First-principles data

1. MgHgSn2Sb4 (space group I-4): r2SCAN+rVV10 energy of formation -0.07 eV/atom
2. Mg8SeTe7 (space group Pmm2): DFT (r2SCAN) density 3.696 g/cm³, mean distance to the nearest neighbour 2.744 Å, lattice constant a 4.528 Å, lattice constant b 9.064 Å, lattice constant c 12.77 Å, mean distance from the Mg site to its 4 nearest neighbours 2.773 Å
3. TaVMo (space group Imma): TM density of states within about 0.2 eV of the Fermi level 0.469 states/eV per atom
4. Zr2WTiTe8 (space group C2/m), -4.5% biaxial strain in the (100) plane, other dimensions held: r2SCAN+rVV10 density of states within about 0.4 eV of the Fermi level 0.506 states/eV per atom, energy relative to the unstrained cell 43.68 meV/atom, mean in-plane stress, positive in tension -5.907 GPa